With DFT-PBEsol, we obtain for CoPt4Pd3Si8 in Pm (+3.6% uniaxial strain along [100]) a mean density of states in a window of roughly ±0.4 eV centred on E_F of 0.263 states/eV per atom, a strain energy of 10.03 meV per atom and a uniaxial tensile stress (negative in compression) of 6.079 GPa. With PBE+D3(BJ), we obtain for Cd6S3Se2Te in P4/mmm (at 4 GPa) (remark: doubtful) a mean density of states in a window of roughly ±0.4 eV centred on E_F of 0.143 states/eV per atom. With DFT-PBEsol, we obtain for SrVP2 in Cmce a mean density of states in a window of roughly ±0.4 eV centred on E_F of 0.597 states/eV per atom. With DFT-r2SCAN, we obtain for WNbO4 in Pmmm (on the lattice of WIrO4) (remark: doubtful: the average over energy may be far from the value at the Fermi level itself, and can even change the other way) a mean density of states in a window of roughly ±0.4 eV centred on E_F of 0.613 states/eV per atom. Calculations on Pt3Cd7 in Im-3m with PW91 yield a mean density of states in a window of roughly ±0.4 eV centred on E_F of 0.383 states/eV per atom. Calculations on MnFe6Co in I4/mmm with r²SCAN+rVV10 yield a mean density of states in a window of roughly ±0.4 eV centred on E_F of 0.724 states/eV per atom, a DOS spin polarization near E_F of -45.10 % and a largest local magnetic moment (spin contribution) of 3.070 Bohr magnetons. Calculations on Li2CSe3 in P63/mcm with DFT-r2SCAN yield a mean density of states in a window of roughly ±0.4 eV centred on E_F of 0.122 states/eV per atom. With optB86b-vdW, we obtain for FeCoO2 in P3m1 a mean density of states in a window of roughly ±0.4 eV centred on E_F of 1.101 states/eV per atom, a DOS spin polarization near E_F of -64.07 % and a largest local magnetic moment (spin contribution) of 3.607 Bohr magnetons. With BLYP, we obtain for lacunar spinel Mo4AlS8 in F-43m a mean density of states in a window of roughly ±0.4 eV centred on E_F of 0.533 states/eV per atom, a DOS spin polarization near E_F of -4.80 % and a largest local magnetic moment (spin contribution) of 0.070 Bohr magnetons. With r²SCAN+rVV10, we obtain for La4PdNiO8 in C2/m (remark: not the ground state) a mean density of states in a window of roughly ±0.4 eV centred on E_F of 0.061 states/eV per atom, a DOS spin polarization near E_F of 12.19 % and a largest local magnetic moment (spin contribution) of 1.549 Bohr magnetons. Calculations on Au10CdSn in C2 with rev-vdW-DF2 yield a mean density of states in a window of roughly ±0.4 eV centred on E_F of 0.293 states/eV per atom. With r²SCAN+SOC, we obtain for ReMoO6 in P4/nmm (-4.5% biaxial strain in the (001) plane) a mean density of states in a window of roughly ±0.4 eV centred on E_F of 0.152 states/eV per atom.